La4Y3ScTe8 (R-3m) was studied in r2SCAN+rVV10, where its modulus of rigidity equals 25.1 GPa, its E-modulus equals 66.5 GPa, its ν equals 0.33, its density ρ equals 6.37 g/cc, its modulus of hydrostatic compression equals 64.1 GPa and its universal anisotropic index equals 6.7.
Y2RhGa2 (C2/m) was studied in r²SCAN, where its modulus of rigidity equals 42.1 GPa, its E-modulus equals 109 GPa, its ν equals 0.29, its density ρ equals 6.61 g/cc, its modulus of hydrostatic compression equals 87.7 GPa and its universal anisotropic index equals 0.60.